Calculated properties

DFT-r2SCAN predicts that orthorhombic Ir1 O6 Y2 (P2$_1$2$_1$2$_1$) has a density of 6.57 g/cm³, an energy above competing phases of 11 meV/atom and a cohesive energy of 6.10 eV/atom.